At the PBEsol + non-self-consistent spin-orbit coupling on rescaled r2SCAN geometries level, a free-standing 0.45 nm thick (110) film of W [Im-3m] (2 atomic layers, 300 K, current along [001]) (remark: not checked against measurements) shows a ballistic-limit G/W (chemical potential shift Δμ = -0.2 eV) of 7.72 G₀/nm, a ballistic-limit G/W (chemical potential shift Δμ = -0.1 eV) of 8.43 G₀/nm, a ballistic-limit G/W (chemical potential shift Δμ = +0.1 eV) of 9.17 G₀/nm and a ballistic-limit G/W (chemical potential shift Δμ = +0.2 eV) of 8.55 G₀/nm. At the ωB97M-V//PBE0-D3(BJ) level, the gas-phase reaction SiF2I2 → SiF2 + I2 (remark: this method missed its lab check on main-group barriers; spin-contaminated) shows an activation enthalpy ΔH‡ at 298 K, one step of 335.4 kJ mol⁻¹. According to RPBE//rev-vdW-DF2, Mo(NH)(PF3)2* dissociation to Mo(PF3)2* + NH* on β-Mo2N(001) (Mo/N termination) (remark: this method puts whole depositions too far uphill) has a reaction energy for separately adsorbed reactants and products of 0.37 eV. According to r2SCAN+rVV10+SOC, Sc on W's site in free-standing monolayer 2H-WSe2 (remark: such values missed their lab check) has a (0/1+) CTL above the VBM of -0.28 eV, a (0/1+) CTL below the CBM of 1.69 eV, a charge-state transition energy E(+1/0) on the absolute vacuum scale of -5.37 eV, a (1-/0) CTL above the VBM of 0.55 eV, a (1-/0) CTL below the CBM of 0.86 eV and a charge-state transition energy E(0/-1) on the absolute vacuum scale of -4.54 eV. According to ωB97M-V//ωB97X-D3(BJ), gaseous Nb(NtBu)F2⁻ (anion of: (tert-butylimido)difluoroniobium) has a GS spin multiplicity of 1. According to r2SCAN+rVV10, atomic Cl adsorbed on fluorinated α-Al2O3(1-102), with 8.2 terminal F and 8.2 bridging F per nm² (0.82 adsorbates per nm²) (remark: not checked against measurements; the surface is metastable, as it has a lower form; a bond of the surface opens) has a binding energy to the surface (negative if bound) of -0.85 eV and an adsorption energy with respect to 1/2 Cl2(g) of 0.46 eV. According to r²SCAN, the 96 O atoms in amorphous InGaZnO4 (defect-free, quenched sample 4) (remark: not checked against measurements; a learned potential made the glass) has an initial-state contribution to the oxygen 1s binding-energy shift, averaged over the 3 sites bonded to 2 indium and 1 zinc atoms and referenced to the average of all oxygen sites of -0.48 eV, an initial-state contribution to the oxygen 1s binding-energy shift, averaged over the 6 sites bonded to 2 indium and 2 zinc atoms and referenced to the average of all oxygen sites of 0.25 eV, an O 1s XPS binding energy shift from the all-O average (initial-state approximation, mean of the 6 sites coordinated to 3 In) of -0.56 eV, an initial-state contribution to the oxygen 1s binding-energy shift, averaged over the 5 sites bonded to 3 indium and 1 gallium atoms and referenced to the average of all oxygen sites of -0.02 eV, an initial-state contribution to the oxygen 1s binding-energy shift, averaged over the 6 sites bonded to 1 indium and 2 gallium atoms and referenced to the average of all oxygen sites of -0.03 eV and an average O 1s binding energy of the 6 atoms bound to 1 In, 2 Ga and 1 Zn relative to that of all O atoms (initial-state approximation) of 0.09 eV. According to r2SCAN+rVV10, Mg replacing Al at the 180° (21-30) DW in wurtzite-phase AlN (charge state -1, one defect per 83 Å² of an IDB* kinked every 2½ cells, wall step displacing the kinks, +4% biaxial strain perpendicular to the polarization) has a shortest Mg bond length at the most stable site at the domain wall of 2.06 Å, a q_Bader(Mg) at the most stable domain-wall site of 1.70 e, a distance from Mg to its nearest bonded neighbour in the preferred domain of 2.08 Å and a Bader charge on Mg in the energetically favored domain of 1.70 e. At the HSE06 level, the vacancy-In pair (V_{Zn}–In_{Zn}) in ZnO (charge 0, spin 1/2, about C1 symmetry, nucleus: Zn with 4 O at 1.96 to 1.98 Å, 4.8 Å from the atom with the most spin) (remark: the isotropic part lacks core polarization) shows a ⁶⁷Zn Fermi contact parameter a of -1.60 MHz and an axial component (A∥ − A_iso)/2 of the ⁶⁷Zn hyperfine tensor of 0.31 MHz. According to PBEsol, BN [F-43m] has a lattice parameter along the a axis of 3.606 Å. Experiment gives it a = 3.615 Å (cubic (fcc)). According to rev-vdW-DF2//r2SCAN+rVV10, the reaction Ru(chd)(CO)3 → C9H7O3Ru* + H* (by C-H scission, on the surface's metal atoms; Ru(chd)(CO)3 = tricarbonyl(1,3-cyclohexadiene)ruthenium) on bare TiN(100) slab (lateral cell area: 1.16 nm²) (remark: not checked against measurements) has a reaction energy from the separated reactants to the adsorbed products, with the surface annealed of -0.69 eV. According to HSE06 ΔSCF on r2SCAN+rVV10 geometries, a Cl atom (in AlCl2; bonded to Al; accepting an H bond from N; one of 2 alike) of the adsorbed product of the step N-H* + AlCl3 → N-AlCl2* + HCl on β-Si3N4(0001) slab terminated by 6.0 NH2 and 6.0 NH per square nanometer of surface (adsorbate coverage of 0.67 per nm²) (remark: not checked against measurements; the product may have lower forms) has a ΔE_B(Cl 2p3/2) relative to Al-bonded Cl in AlCl3 gas of -3.78 eV. According to r2SCAN+rVV10, the ligand transfer Cl* + Zn(C2H5)2 → C2H5* + ZnCl(C2H5), which hands C2H5 to a top Co atom (originally bonded to 5 Cl) on CoCl2 (10-14) (lateral cell area of 1.49 nm²) (remark: not checked against measurements) has an adsorption energy E_ads prior to reaction, with negative values for exothermic adsorption of -0.90 eV and an energy change of reaction at infinite separation of reactants and products, using the lowest-energy form of the surface found of 0.54 eV. According to r2SCAN + Boltzmann transport, Re2C [P63/mmc] (remark: this method missed its lab check) has a phonon-limited electrical resistivity along a at 373 K of 14.9 uOhm cm, a ρ_c(373 K), phonon-limited of 6.01 uOhm cm and a directionally averaged electron-phonon resistivity at 373 K of 9.98 uOhm cm. According to r2SCAN+rVV10, W_5 on clean MgO(100) (energetically best arrangement flat on the substrate) (remark: the flat form isn't level) has a smallest W-W separation within the cluster of 2.30 Å, a d_min to surface O of 2.11 Å, a cluster net charge from Bader analysis of -0.37 e, a net Hirshfeld spin moment of the cluster of 1.8 μB and a cluster–support adhesion energy, E_adh (gas-phase cluster fixed in the adsorbed geometry as reference, positive for binding) of 5.23 eV. At the r²SCAN level, Ce-doped polar orthorhombic ZrO2 (Pca2₁) with Ce on 6.25% of cation sites (uniform cation-plane-crossing switching path through Pbcm (oxygen crosses), (001) film, ε_biax = -3%, one quasirandom Zr30Ce2O64 cell) (remark: not checked against measurements) shows a polarisation switching barrier of 102.0 meV per formula unit, an energy of the switched state relative to the initial state, with the dopant sites unchanged of -0.1 meV per formula unit and a ½ΔP on switching, c-axis component of 66.7 μC cm⁻². At the r2SCAN ΔSCF on r2SCAN+rVV10 geometries level, an O atom (in C2H6InO3; bonded to C, O and In) of the adsorbed product of the step O-InMe2* + O3 → O-InMe(OOOMe)* (earlier: InMe3 binds at O-H and loses Me as CH4) on SiO2(101) (α-cristobalite, single SiOH: 4.9 nm⁻²) (adsorbate coverage of 0.61 per nm²) (remark: its lab check passed, but had no case like this; the product may have lower forms) shows an O 1s core-electron binding energy (CEBE) from the adsorbate-free substrate's vacuum level on a scale anchored to one measured line of 539.48 eV, a XPS chemical shift of O 1s from the substrate component of 1.51 eV, an O 1s initial-state shift vs. the substrate line of 2.09 eV and a final-state contribution to the O 1s core-level shift relative to the substrate peak of -0.58 eV. According to r2SCAN+rVV10, a surface Mo atom (bonded to 10 Mo, and to N of the adsorbate; 0.1 Å above the adsorbate-free surface's top heavy atom; one of 2 alike) beside intact adsorbed imidazole on adsorbate-free Mo(110) (adsorbate coverage of 0.89 per nm²) has a shortest Mo-Mo bond distance of 2.64 Å, a longest Mo–Mo bond length of 3.18 Å and an interatomic distance of the Mo-N bond (substrate to adsorbate) of 2.16 Å. According to optB88-vdW//rev-vdW-DF2, Ti(CH3)Cl3* -> Ti(CH3)Cl2* + Cl* on γ-TiAl(110) with Al termination (remark: the same calculation in rev-vdW-DF2 missed its lab check) has a barrier height from the adsorbed reactant to the transition state of 0.54 eV and a transition-state energy relative to the gas-phase reactant of -1.84 eV. According to HISS + transition-state theory with r2SCAN prefactors, interstitial H in amorphous In-Zn oxide (In:Zn = 2:1) (168-atom sample no. 8) (remark: a learned potential made the glass; the activation energy is too high, to judge by measurements; the highest saddle's energy is only estimated; corrected for the glass's own relaxation) has a log10 diffusion coefficient (cm²/s) of the defect with charge +1 at T = 100 °C of -19.3, a log10 diffusion coefficient (cm²/s) of the defect with charge +1 at T = 200 °C of -15.3, a log10 diffusion coefficient (cm²/s) of the defect with charge +1 at T = 300 °C of -12.7 and a log10 diffusion coefficient (cm²/s) of the defect with charge +1 at T = 400 °C of -10.9. At the HSE06 on r2SCAN geometries level, an H atom (of a hydroxyl; nearest O at 0.976 and 2.01 Å; its O has In at 2.27 Å (which has 5 O), In at 2.39 Å (6 O), In at 2.43 Å (6 O)) at interstitial H (charge +1; as a hydroxyl; nearest metals In at 2.4 Å, In at 2.5 Å, In at 2.6 Å, In at 2.8 Å and In at 3.3 Å) in amorphous In-Zn-O with In:Zn = 5:1 (remark: such values missed their lab check, which had only other elements; a learned potential made the glass) shows a C_Q (e²qQ/h) of ²H of 0.266 MHz and a quadrupole asymmetry parameter η of 0.06. According to RPBE//rev-vdW-DF2, the reaction Ta(CH3CH(CH2)CH3)Br4* → Ta(CH3C(CH2)CH3)Br4* + H* on Al-terminated Al3Ta(110) (remark: the barrier may be too low, as DFT didn't follow the whole path) has a barrier height from the adsorbed reactant to the transition state of 1.96 eV. According to ωB97X-D3(BJ), gaseous SiH3Me⁺ (doublet, cation of: methylsilane) has a stockholder (Hirshfeld) charge on Si of 0.60 e, a partial charge (Hirshfeld) per terminal H on the central Si of 0.00 e, a charge on the methyl ligand from Hirshfeld population analysis of 0.39 e, a Hirshfeld spin density on Si of 0.26, a Hirshfeld spin population per terminal H on the central Si of 0.02 and a Hirshfeld spin population of the methyl group of 0.67. According to HISS, an O vacancy near the interface of La-doped HfO2/SiO2 on Si(001) (0.2 Å into the amorphous HfO2 from interface 2, the first interface of SiO2 with HfO2) (remark: one site in one model; one charge is only metastable; includes a wider rearrangement of the stack; a lower structure may be missing; the same calculation in HSE06 missed its lab check) has a (+2/+1) charge transition level above the Si VBM of 2.59 eV and a (+2/0) charge transition level above the Si VBM of 1.85 eV.